Computed values

Within PBE, LiNd2AgP4 (P-4m2) (remark: doubtful) is found to have a mean density of states in a window of roughly ±0.2 eV centred on EF of 0.637 states/eV per atom and a spin polarization ratio near the Fermi energy of 67.52 %.
Fe2MnPd3Ni2 (Pmmm) was studied in LDA (remark: not the ground state), where its mean density of states in a window of roughly ±0.2 eV centred on EF equals 1.143 states/eV per atom, its spin polarization ratio near the Fermi energy equals -1.35 % and its largest on-site spin moment equals 2.577 Bohr magnetons.
Zr2TiPdSi4 (Pm) was studied in optB86b-vdW, where its mean density of states in a window of roughly ±0.2 eV centred on EF equals 0.406 states/eV per atom.
Within PBEsol, LiMg2Pt (Fm-3m) is found to have a mean density of states in a window of roughly ±0.2 eV centred on EF of 0.365 states/eV per atom, a mean Fermi speed of 8.133 10⁵ m/s, an isotropic shear modulus μ (Hill approximation) of 37.36 GPa, an E_Hill of 96.34 GPa, a single-crystal elastic constant C11 of 101.7 GPa and a single-crystal elastic constant C12 of 63.48 GPa.
BiTe (P63/mmc) (started as wurtzite) was studied in PBE+D3(BJ) (remark: doubtful), where its mean density of states in a window of roughly ±0.2 eV centred on EF equals 0.827 states/eV per atom.
Within PBEsol, MoP (P63/mmc) is found to have a mean density of states in a window of roughly ±0.2 eV centred on EF of 0.430 states/eV per atom.
TiHfGe2 (Cmmm) (P = 5 GPa) was studied in LDA, where its mean density of states in a window of roughly ±0.2 eV centred on EF equals 0.475 states/eV per atom.
Within AM05, Ag2Cu2PF (P4mm) (P = 5 GPa) is found to have a mean density of states in a window of roughly ±0.2 eV centred on EF of 0.211 states/eV per atom.
Within PBEsol, Ba2TiNbO6 (Fm-3m) is found to have a mean density of states in a window of roughly ±0.2 eV centred on EF of 0.216 states/eV per atom.
Within LDA, TaRuIrCo (Pmmm) is found to have a mean density of states in a window of roughly ±0.2 eV centred on EF of 0.854 states/eV per atom and a mean Fermi speed of 4.001 10⁵ m/s.
Within PBE, AuGaSTe (Pm) is found to have a mean density of states in a window of roughly ±0.2 eV centred on EF of 0.496 states/eV per atom.
Within optB88-vdW, CaGa2 (P63/mmc) (+1% isotropic strain within the (0001) plane) is found to have a mean density of states in a window of roughly ±0.2 eV centred on EF of 0.127 states/eV per atom.